Formula	Symmetry	System	Functional	Result
TlCrSe2	P-3m1	-	r2SCAN meta-GGA	density 7.24 g/cm3; E_hull (compound itself excluded from the hull) -5 meV/atom; cohesive energy 3.38 eV per atom; density of states at the Fermi energy 0.04 per eV per atom
V4Ru3Ge	Im-3m	no spin	r2SCAN meta-GGA	density 8.94 g/cm3; cohesive energy 5.34 eV per atom; density of states at the Fermi energy 1.48 per eV per atom
Gd3Co7Ir2B6	Cmmm	-	r2SCAN meta-GGA	density 10.72 g/cm3; E_hull (compound itself excluded from the hull) 37 meV/atom; cohesive energy 5.82 eV per atom; density of states at the Fermi energy 0.27 per eV per atom
inverse Heusler Mn2NiSn	-	-	r2SCAN+rVV10	density 8.16 g/cm3; E_hull (compound itself excluded from the hull) 46 meV/atom; cohesive energy 3.96 eV per atom; density of states at the Fermi energy 0.57 per eV per atom